DFT results

orthorhombic SnTa5 in Cmmm was studied in LDA (remark: doubtful: it includes the strain energy of another functional's geometry), where its formation energy equals -0.02 eV per atom.